DFT results

Ga3Al5N4P4 [Pm], Hg substituting for Ga (next to 3 N and 1 P), 1 in 6; DFT (r2SCAN); ΔE_sub 1.80 eV
A15 triniobium aluminide, Ir incorporated on the Al sublattice, 1 in every 8 substituted; hybrid DFT (HSE06); ΔE_sub -1.55 eV